Calculated properties

LAK on r2SCAN geometries predicts that an In atom (bonded to 5 O; 2.67 Å from the defect) at interstitial H (charge -1; as a hydroxyl; nearest metals Zn at 2.4 Å, In at 2.7 Å, Zn at 2.8 Å, In at 2.9 Å and In at 2.9 Å) in amorphous InGaZnO4 of low density (5.24 g/cm³) (remark: such values missed their lab check, which had only other elements; a learned potential made the glass; it may ionize in a larger cell; metals trap two of the electrons, and in HSE06 such forms are almost never as stable as charge +1) has a C_Q (e²qQ/h) of ¹¹⁵In of -121 MHz.
r2SCAN meta-GGA predicts that an In atom (bonded to 4 O at 2.03 to 2.08 Å) in a-InGaZnO (In:Ga:Zn = 2:1:2) (defect-free, quenched sample 4) (remark: such values missed their lab check, which had only other elements; a learned potential made the glass) has a C_Q (e²qQ/h) of ¹¹⁵In of -170 MHz and a quadrupolar asymmetry parameter η$_{Q}$ of 0.71.
r2SCAN meta-GGA gives an In atom (with a share of the trapped electrons; neighbours O at 2.10, 2.14, 2.19, 2.21 and 2.32 Å; nearest metal In at 3.00 Å; 2.23 Å from the defect) at an O vacancy (charge 0; the missing O was bonded to 3 In; nearest metals In at 1.8 Å, In at 2.2 Å, In at 2.3 Å, In at 2.8 Å and Ga at 3.8 Å) in In-Ga-O in the amorphous phase (In:Ga at. ratio 3:1) (remark: such values missed their lab check, which had only other elements; a learned potential made the glass) a C_Q (e²qQ/h) of ¹¹⁵In of -164 MHz and a quadrupolar asymmetry parameter η$_{Q}$ of 0.42.
HSE06 on r2SCAN geometries gives an In atom (neighbours O at 1.99, 2.03, 2.10 and 2.13 Å; nearest metal Zn at 3.16 Å; 2.36 Å from the defect) at an O vacancy (charge +2; the missing O was bonded to 1 In, 1 Ga and 2 Zn; nearest metals Zn at 2.1 Å, Zn at 2.2 Å, In at 2.4 Å, Ga at 2.5 Å and In at 3.0 Å) in a-InGaZnO (In:Ga:Zn = 2:1:3) (remark: such values missed their lab check, which had only other elements; a learned potential made the glass) a C_Q (e²qQ/h) of ¹¹⁵In of -404 MHz and a quadrupolar asymmetry parameter η$_{Q}$ of 0.56.
LAK on r2SCAN geometries gives an In atom (bonded to 5 O; 3.32 Å from the defect) at interstitial H (charge +1; as a hydroxyl; nearest metals In at 2.5 Å, In at 2.6 Å, In at 2.9 Å, In at 3.1 Å and In at 3.3 Å) in amorphous-phase In$_{2}$O$_{3}$ (remark: such values missed their lab check, which had only other elements; a learned potential made the glass; the structure isn't a minimum in HSE06) a C_Q (e²qQ/h) of ¹¹⁵In of -123 MHz.
r2SCAN meta-GGA predicts that an In atom (bonded to 5 O; 3.16 Å from the defect) at interstitial H (charge -1; as a hydroxyl; nearest metals Ga at 2.4 Å, In at 2.6 Å, In at 2.7 Å, In at 3.2 Å and In at 3.2 Å) in amorphous In-Ga-Zn oxide (In:Ga:Zn = 2:2:1) (remark: such values missed their lab check, which had only other elements; a learned potential made the glass; metals trap two of the electrons, and in HSE06 such forms are almost never as stable as charge +1; includes a lasting rearrangement of the glass; the sign means little, as η is near 1) has a C_Q (e²qQ/h) of ¹¹⁵In of 99 MHz and a quadrupolar asymmetry parameter η$_{Q}$ of 0.91.
LAK on r2SCAN geometries predicts that an In atom (bonded to 5 O; 2.23 Å from the defect) at an O vacancy (charge +2; the missing O was bonded to 3 In and 1 Zn; nearest metals Zn at 2.1 Å, In at 2.2 Å, In at 2.8 Å, In at 2.9 Å and Ga at 3.1 Å) in a-InGaZnO (In:Ga:Zn = 2:1:1) (remark: such values missed their lab check, which had only other elements; a learned potential made the glass; includes a lasting rearrangement of the glass) has a C_Q (e²qQ/h) of ¹¹⁵In of 227 MHz.
HSE06 on r2SCAN geometries gives an In atom (bonded to 5 O; 3.37 Å from the defect) at an O vacancy (charge +2; the missing O was bonded to 3 In and 1 Ga; nearest metals In at 2.0 Å, In at 2.4 Å, In at 2.7 Å, Ga at 2.9 Å and In at 3.2 Å) in a-InGaZnO (In:Ga:Zn = 4:2:3) (remark: such values missed their lab check, which had only other elements; a learned potential made the glass) a C_Q (e²qQ/h) of ¹¹⁵In of -272 MHz.
HSE06 on r2SCAN geometries predicts that an In atom (bonded to 5 O; to 6 O without the defect; 2.29 Å from the defect) at an O vacancy holding one H (charge +1; as H on metal; the missing O was bonded to 3 In; nearest metals In at 2.0 Å, In at 2.3 Å, In at 2.5 Å, Zn at 3.6 Å and In at 3.7 Å) in amorphous In-Ga-Zn oxide (In:Ga:Zn = 3:1:2) (remark: such values missed their lab check, which had only other elements; a learned potential made the glass) has a C_Q (e²qQ/h) of ¹¹⁵In of 244 MHz.
LAK on r2SCAN geometries predicts that an In atom (bonded to 6 O at 2.11 to 2.18 Å) in In-Ga-O in the amorphous phase (In:Ga at. ratio 2:1) (defect-free, quenched sample 2) (remark: such values missed their lab check, which had only other elements; a learned potential made the glass) has a C_Q (e²qQ/h) of ¹¹⁵In of 114 MHz.
r2SCAN with semicore states predicts that an In atom (bonded to 6 O at 2.11 to 2.32 Å) in amorphous In-Ga-Zn oxide (In:Ga:Zn = 5:1:3) (defect-free, quenched sample 3) (remark: such values missed their lab check, which had only other elements; a learned potential made the glass) has a C_Q (e²qQ/h) of ¹¹⁵In of -176 MHz.
r2SCAN meta-GGA gives an In atom (bonded to 4 O at 2.02 to 2.09 Å) in In-Ga-O in the amorphous phase (In:Ga at. ratio 1:1) (defect-free, quenched sample 1) (remark: such values missed their lab check, which had only other elements; a learned potential made the glass) a C_Q (e²qQ/h) of ¹¹⁵In of 257 MHz and a quadrupolar asymmetry parameter η$_{Q}$ of 0.33.